| crystal | case | functional | intermolecular d_min(Fe···O) [Å] |
|---|---|---|---|
| Fe₃(CO)₉Te₂(s) | crystal of discrete molecules packed in P1̄, 2 f.u. in the primitive cell | rev-vdW-DF2 | 3.76 |